Computed values

crystal  space group  case  method  remark  result
O3VZn  C2/c  non-spin-polarized  r2SCAN  -  lattice constant a 9.834 Å; lattice constant b 8.750 Å; lattice constant c 4.949 Å; density 5.155 g/cm³; mean distance to the nearest neighbour 1.865 Å
Cr3ScTi2  P4/mmm  +3.6% (001) biaxial strain  PBEsol  doubtful  lattice constant a 3.199 Å; lattice constant c 9.199 Å; density 5.232 g/cm³; mean distance to the nearest neighbour 2.703 Å; shortest distance from Cr to its first shell of neighbours 2.659 Å; longest distance from Cr to its first shell of neighbours 3.199 Å